Computed values

40-micron zincblende AlGa3N4 film with a doping level of 2 x 10^15 cm^-3 by PBEsol -> formation energy with respect to the binary compounds 11.9 meV atom⁻¹
1 µm, 1×10¹⁵ cm⁻³ doped Al3InAs4 layer by PBEsol -> formation energy with respect to the binary compounds 8.6 meV atom⁻¹
10-micron layer of the 4H polytype of carbon with 2 × 10¹⁵ dopant atoms per cm³ by PBEsol -> formation energy with respect to the binary compounds 9.4 meV atom⁻¹
In2AsP by PBEsol -> formation energy with respect to the binary compounds 5.9 meV atom⁻¹